With PET-OMat-S (machine-learned potential), we obtain for the (001) facet of tetragonal caesium perrhenate (space group I4₁/amd, No. 141) (14.7 Å film) a surface energy of 0.1 J/m2.
Calculations on the (100) facet of NiCo₃Mn₄ (space group I4/mmm, No. 139) (6.0 Å film) with PET-OMat-S (machine-learned potential) yield a surface energy of 2.3 J/m2.
Calculations on the (111) facet of SnCu₃ (space group Pm3̄m, No. 221) (4.4 Å film) with PBEsol yield a surface energy of 1.0 J/m2.
Calculations on In_Sn in SnHfTe₄ (space group P3m1, No. 156) (1 in 4) with r²SCAN+D3(BJ) yield a lattice constant a of 4.022 Å, a lattice constant c of 13.74 Å, a mean distance from the doped site to its 6 nearest neighbours of 2.938 Å and a change in volume per atom of -0.369 %.
Calculations on neutral Brᵢ in AgLaFr₂Br₆ (space group Fm3̄m, No. 225) (40-atom cell) with r²SCAN yield a largest shift of a host atom of 0.635 Å.
Calculations on the (112̄0) facet of V₂Nb₂CN₃ (space group P3m1, No. 156) (5.8 Å film) with HSE06 (remark: doubtful: the cells may be in different spin or electronic states, so their differences needn't come from the stated change) yield a density of states within about 0.2 eV of the Fermi level of 0.071 states/eV per atom.
With DD-RSH-CAM, we obtain for NbTaK₂O₆ (space group Cm, No. 8) a theoretical widest gap near the Fermi level of 4.571 eV and a theoretical gap between filled and empty levels of 4.571 eV. Experimentally, KTa0.5Nb0.5O3 (alloy) has a band gap of 3.6 eV.
Calculations on the (11-20) surface of Na4AgCl5 (space group R-3m) (4.0 Å film) with PET-MAD-S 1.6 (machine-learned potential) yield a surface energy of 0.3 J/m2.
With MS1, we obtain for Pb_Si in CuYSi (space group P4/nmm, No. 129) (1 in 8) (remark: doubtful: it includes the strain energy of another functional's geometry) a substitution energy of 0.6 eV.
With r²SCAN, we obtain for Zn₂Cu₄Ge₂S₄TeSe₃ (space group P1, No. 1) a volume of 21 Å³/atom.
Calculations on Zn₆Ag₅Au (space group Cmmm, No. 65) with PBEsol (remark: without LO-TO splitting) yield a top optical phonon of 179 cm-1.
With r²SCAN, we obtain for Cu₃NiCo (space group I4mm, No. 107) an energy of formation of 0.0 eV/atom.
Calculations on the (101̄0) facet of In₅Sr (space group P6/mmm, No. 191) (9.0 Å film) with HSE06 yield a work function of 3.8 eV.
With HISS, we obtain for GaInB₂As₄ (space group P1, No. 1) a theoretical smallest direct gap of 1.140 eV and a hole mass (harmonic mean over directions) of 0.199 m_e.
With PBEsol, we obtain for Au₂NiSb₆ (space group P3̄1m, No. 162) a bulk modulus of 84 GPa.
Calculations on the (100) facet of In₆P₅As (space group C2, No. 5) (12.5 Å film) with LDA yield an ionization energy of 5.3 eV.
Calculations on Cu₄Ge₂SeS₅ (space group P1, No. 1) with r²SCAN yield a density of 4.706 g/cm³, a mean distance to the nearest neighbour of 2.258 Å, a lattice constant a of 6.481 Å, a lattice constant b of 6.508 Å, a lattice constant c of 6.512 Å and a mean distance from Se to its 4 nearest neighbours of 2.389 Å.
Calculations on Ga4Al2In2Te3SeS4 (space group Cm) with r²SCAN+D3(BJ) (remark: doubtful: it includes the strain energy of another functional's geometry) yield an energy of mixing from Ga2AlInSe2S2 and Ga2AlInTe2S2 in the P3m1 structure of 3.073 meV/atom.
Calculations on neutral Bᵢ in CuTi₃ (space group Pm3̄n, No. 223) (32-atom cell, Ti-rich) with HSE06 (remark: doubtful: it includes the strain energy of another functional's geometry) yield a defect formation energy of 0.8 eV.
With MACE-MPA-0 (machine-learned potential), we obtain for Sb_Cu in ZnCuBa₂O₄ (space group P4/mmm, No. 123) (1 in 4) a substitution energy of -0.4 eV.
With r²SCAN, we obtain for CaCu2Zn3 (space group P6/mmm) a density of states within about 0.4 eV of the Fermi level of 0.430 states/eV per atom.
Calculations on neutral Vac_Se in manganese monoselenide (MnSe) (space group I4̄m2, No. 119) (32-atom cell) with PBEsol+DMFT yield a largest lasting moment of a d shell in the paramagnet of 4.812 μB and a largest instantaneous moment of a d shell of 4.832 μB.
With HSE06, we obtain for Ti2Co3Ir2Pt (space group C2/m) an energy of formation of -0.3 eV/atom.
Calculations on HfNbSe2Te2 (space group Cm) with HSE06+D3(BJ) yield a theoretical band gap of 0.0 eV.
Calculations on RbKCs₂TeSe₅ (space group Cm, No. 8) with PBEsol yield an energy of formation of -0.8 eV/atom.
With PBEsol, we obtain for Ag₂FeLa₅ (space group Pbam, No. 55) a density of states within about 0.4 eV of the Fermi level of 1.167 states/eV per atom.
Calculations on the (110) facet of InPt₂Hf₂Sb (space group I4̄2d, No. 122) (4.5 Å film) with PBEsol yield an electron affinity of 4.1 eV.
Calculations on neutral Pt_S (site 3 of 6) in Pt₃Nb₂S₆Se₄ (space group P3m1, No. 156) (45-atom cell) with rVV10 yield a density of states within about 0.4 eV of the Fermi level of 0.374 states/eV per atom.
With PET-OMat-S (machine-learned potential), we obtain for the (11-20) surface of LaZrPd2Sb2 (space group P-3m1) (9.1 Å film) a surface energy of 1.0 J/m2.
With r²SCAN+SOC, we obtain for the (10-10) surface of Hf6PdGa2 (space group P-62m) (6.7 Å film) (remark: doubtful: it includes the strain energy of another functional's geometry) a surface energy of 2.1 J/m2.
Calculations on the (110) surface of Y3ScIn4 (space group P4/mmm) (12.9 Å film) with r²SCAN yield a mean distance to the nearest neighbour of 3.176 Å, a distance between the film's outermost nuclei of 10.66 Å and a shortest distance between two atoms of 3.047 Å.
Calculations on the (001) facet of V₂TiSi₆ (space group C222, No. 21) (19.1 Å film) with r²SCAN+D3(BJ)-ATM yield a theoretical band gap of 0.0 eV.